Formula; Space group; Method; RI (long-wavelength limit); Electronic part of the relative permittivity (ε_el); Refractive index n (λ = 589 nm); Long-wavelength refractive-index anisotropy; Birefringence value (Δn) at λ = 589 nm; Energy at which direct absorption first reaches 1 per micrometre [eV]
Al5P3Se3; Pmm2; r²SCAN shifted to the HSE06 gap; 2.52; 6.37; 2.67; 0.028; 0.033; 3.43